According to r²SCAN+rVV10, the reaction C3H9OSi* + H2O → C3H10OSi + OH* at a full inhibitor layer of (dimethylamino)trimethylsilane (bound by SiMe3(NMe2) + H* → SiC3H9* + C2H7N; 2.5 per nm²) on amorphous HfO2 with 6.7 OH per nm² (1.19 nm² cell) (remark: one patch of a glass that a learned potential made) has a newly formed O-Hf bond length in the product of 1.95 Å.